{"compound": "a single Co adatom on fcc Co(111)", "method": "RPBE", "adatom–Co bond length (shortest) at the lowest-barrier diffusion transition state [Å]": 2.23, "height above the topmost atom of the clean surface at the saddle point of the lowest-barrier hop [Å]": 1.74, "q_Bader at the saddle point of the easiest hop [e]": 0.06, "absolute Hirshfeld spin moment of the adatom at the saddle point of the easiest hop [Bohr magnetons]": 2.18}